{"formula": "otherwise H-covered Si(001)-2×1 with unrebonded SB steps", "case": "reaction CH3* + H* → CH4(g) (recombinative desorption) at two neighbouring atoms of a step's edge (Ge-CH3 and Ge-H), 4.73 nm² cell", "xc": "transition-state theory on HSE06-D3(BJ)//r²SCAN+rVV10", "remark": "r2SCAN+rVV10 missed its lab check on barriers; a spin crossing wasn't calculated; a state with two lone dangling bonds may have a lower, spin-polarized form", "log10(k/s⁻¹) at 400 °C": -5.7, "log10(k/s⁻¹) at 600 °C": -1.4, "log10(k/s⁻¹) at 800 °C": 1.3, "log10(k/s⁻¹) at 1000 °C": 3.1}
{"formula": "unpassivated clean GaN(10-10) surface", "case": "reaction Zn (adatom) + Ga (top layer) → Zn (top layer) + Ga (adatom) (an adatom's exchange into the top layer), surface cell area 1.32 nm²", "xc": "transition-state theory on HSE06-D3(BJ)//r²SCAN+rVV10", "remark": "not checked against measurements", "log10(k/s⁻¹) at 700 °C": 6.3, "log10(k/s⁻¹) at 900 °C": 7.5, "log10(k/s⁻¹) at 1100 °C": 8.2}
{"formula": "OH-terminated amorphous InGaZnO4 (6.9 OH nm⁻²)", "case": "reaction O-GaCl2* + H2O → O-GaCl(OH)* + HCl (co-reactant's ligand exchange; following O-H* + GaCl3 → O-GaCl2* + HCl; the grafted Ga is bonded to one O and one OH of the surface), 1.16 nm² surface cell", "xc": "transition-state theory on rev-vdW-DF2//r²SCAN+rVV10", "remark": "r2SCAN+rVV10 missed its lab check on barriers; one patch of a glass that a learned potential made; the barrier may be largely the molecule's release from another site; the products lie above the transition state", "log10(k/s⁻¹) from the adsorbed state at 300 °C": 5.0, "log10(k/s⁻¹) from the adsorbed state at 400 °C": 6.3}
{"formula": "amorphous SiO2 surface with an OH density of 4.1 nm⁻²", "case": "etch step (*O)2SiF2 + HF(g) + H2O(g) → (*O)SiF3 + *OH + H2O(g) (HF breaking the Si-O back bond, with H2O as the proton's relay; once the site has reacted with 1 HF), initial bond lengths at one Si site: Si–F 1.57 and 1.58 Å, Si–O 1.59 and 1.61 Å, cell area 1.45 nm²", "xc": "transition-state theory on HSE06-D3(BJ)//r²SCAN+rVV10", "remark": "r2SCAN+rVV10 missed its lab check on barriers; one patch of a glass that a learned potential made; one site of one small amorphous model; the products lie above the transition state; the surface is metastable, as it has a lower form", "log10(k/s⁻¹) from the adsorbed state at 25 °C": 1.2, "log10(k/s⁻¹) from the adsorbed state at 250 °C": 5.4, "log10(k/s⁻¹) from the adsorbed state at 600 °C": 7.5}